DFT results

We ran r2SCAN+rVV10 shifted to the HSE06 gap on monoclinic K3NpS4 (P2/c) and found that its calculated offset of the absorption onset above the band gap is 0.06 eV, its photon energy hν at the 10 per micron onset of direct absorption is 1.33 eV, its direct optical absorption coefficient α at λ = 589 nm is 10 per μm and its theoretical maximum power conversion efficiency of a 0.5 μm thick solar cell from direct absorption is 31.0 %.
When monoclinic GaInO5Zn2 (Cm) is calculated with r2SCAN shifted to the HSE06 gap, the calculated offset of the absorption onset above the band gap is 0.56 eV, the photon energy hν at the 10 per micron onset of direct absorption is 4.43 eV, the direct optical absorption coefficient α at λ = 589 nm is 0.00 per μm and the theoretical maximum power conversion efficiency of a 0.5 μm thick solar cell from direct absorption is 7.6 %.
We ran r2SCAN shifted to the HSE06 gap on KMn5S8 (P-1) and found that its calculated offset of the absorption onset above the band gap is 0.19 eV, its photon energy hν at the 10 per micron onset of direct absorption is 1.37 eV, its direct optical absorption coefficient α at λ = 589 nm is 33 per μm and its theoretical maximum power conversion efficiency of a 0.5 μm thick solar cell from direct absorption is 26.2 %.
When CeZnAsN (R-3m) is calculated with r2SCAN shifted to the HSE06 gap, the calculated offset of the absorption onset above the band gap is 0.29 eV, the photon energy hν at the 10 per micron onset of direct absorption is 1.42 eV, the direct optical absorption coefficient α at λ = 589 nm is 48 per μm and the theoretical maximum power conversion efficiency of a 0.5 μm thick solar cell from direct absorption is 22.5 %.
We ran r2SCAN+rVV10 shifted to the HSE06 gap on monoclinic AgBaLaS3 (C2/m) and found that its calculated offset of the absorption onset above the band gap is 0.47 eV, its photon energy hν at the 10 per micron onset of direct absorption is 3.45 eV, its direct optical absorption coefficient α at λ = 589 nm is 0.017 per μm and its theoretical maximum power conversion efficiency of a 0.5 μm thick solar cell from direct absorption is 12.8 %.
We ran r2SCAN+U shifted to the HSE06 gap on monoclinic Bi2NiO6Tc (P2_1/c) and found that its calculated offset of the absorption onset above the band gap is 0.91 eV, its photon energy hν at the 10 per micron onset of direct absorption is 3.52 eV, its direct optical absorption coefficient α at λ = 589 nm is 0.00 per μm and its theoretical maximum power conversion efficiency of a 0.5 μm thick solar cell from direct absorption is 2.7 %.
When hexagonal At2Sn (P6_3mc) is calculated with r2SCAN+rVV10 shifted to the HSE06 gap, the calculated offset of the absorption onset above the band gap is 0.39 eV, the photon energy hν at the 10 per micron onset of direct absorption is 2.49 eV, the direct optical absorption coefficient α at λ = 589 nm is 1.6 per μm and the theoretical maximum power conversion efficiency of a 0.5 μm thick solar cell from direct absorption is 22.5 %.
We ran r2SCAN+rVV10 shifted to the HSE06 gap on Tl3AcU2Te6 (C2/m) and found that its calculated offset of the absorption onset above the band gap is 0.37 eV, its photon energy hν at the 10 per micron onset of direct absorption is 1.41 eV, its direct optical absorption coefficient α at λ = 589 nm is 8.8 per μm and its theoretical maximum power conversion efficiency of a 0.5 μm thick solar cell from direct absorption is 22.1 %.
When orthorhombic Br2Ca3Ge (Immm) is calculated with r2SCAN+rVV10 shifted to the HSE06 gap, the calculated offset of the absorption onset above the band gap is 0.19 eV, the photon energy hν at the 10 per micron onset of direct absorption is 1.68 eV, the direct optical absorption coefficient α at λ = 589 nm is 16 per μm and the theoretical maximum power conversion efficiency of a 0.5 μm thick solar cell from direct absorption is 16.6 %.
We ran r2SCAN+rVV10 shifted to the HSE06 gap on orthorhombic Na5P2Rb (Immm) and found that its calculated offset of the absorption onset above the band gap is 0.11 eV, its photon energy hν at the 10 per micron onset of direct absorption is 1.74 eV, its direct optical absorption coefficient α at λ = 589 nm is 16 per μm and its theoretical maximum power conversion efficiency of a 0.5 μm thick solar cell from direct absorption is 14.6 %.
When orthorhombic IrO7Pr3 (Cmcm) is calculated with r2SCAN shifted to the HSE06 gap (remark: 4f levels left out), the calculated offset of the absorption onset above the band gap is 0.02 eV, the photon energy hν at the 10 per micron onset of direct absorption is 2.27 eV, the direct optical absorption coefficient α at λ = 589 nm is 1.5 per μm and the theoretical maximum power conversion efficiency of a 0.5 μm thick solar cell from direct absorption is 29.9 %.
We ran r2SCAN shifted to the HSE06 gap on YbMgCdP2 (P3m1) and found that its calculated offset of the absorption onset above the band gap is 0.22 eV, its photon energy hν at the 10 per micron onset of direct absorption is 1.52 eV, its direct optical absorption coefficient α at λ = 589 nm is 21 per μm and its theoretical maximum power conversion efficiency of a 0.5 μm thick solar cell from direct absorption is 26.3 %.
When monoclinic S4SnThTl2 (P2/m) is calculated with r2SCAN+rVV10 shifted to the HSE06 gap, the calculated offset of the absorption onset above the band gap is 0.51 eV, the photon energy hν at the 10 per micron onset of direct absorption is 2.53 eV, the direct optical absorption coefficient α at λ = 589 nm is 5.1 per μm and the theoretical maximum power conversion efficiency of a 0.5 μm thick solar cell from direct absorption is 18.3 %.
We ran r2SCAN+rVV10 shifted to the HSE06 gap on monoclinic I4K2O2U (C2/m) and found that its calculated offset of the absorption onset above the band gap is 0.03 eV, its photon energy hν at the 10 per micron onset of direct absorption is 2.81 eV, its direct optical absorption coefficient α at λ = 589 nm is 0.00 per μm and its theoretical maximum power conversion efficiency of a 0.5 μm thick solar cell from direct absorption is 10.4 %.
We ran r2SCAN+rVV10 shifted to the HSE06 gap on monoclinic AsAuTe2 (P2) and found that its calculated offset of the absorption onset above the band gap is 0.21 eV, its photon energy hν at the 10 per micron onset of direct absorption is 1.51 eV, its direct optical absorption coefficient α at λ = 589 nm is 37 per μm and its theoretical maximum power conversion efficiency of a 0.5 μm thick solar cell from direct absorption is 24.6 %.
We ran r2SCAN shifted to the HSE06 gap on layered LiNbO2 and found that its calculated offset of the absorption onset above the band gap is 0.00 eV, its photon energy hν at the 10 per micron onset of direct absorption is 2.64 eV, its direct optical absorption coefficient α at λ = 589 nm is 0.00 per μm and its theoretical maximum power conversion efficiency of a 0.5 μm thick solar cell from direct absorption is 14.3 %.